Formula, Space group, Method, C44 [GPa], Poisson's ratio from the Hill-averaged bulk and shear moduli, Longitudinal wave velocity of the polycrystalline aggregate [km s⁻¹], Isotropic aggregate VS [km s⁻¹], Elastic Debye temperature θD [K]
TiSiO4, R-3m, SevenNet-0+D3(BJ) (machine-learned potential), 20.33, 0.385, 8.962, 3.873, 476.4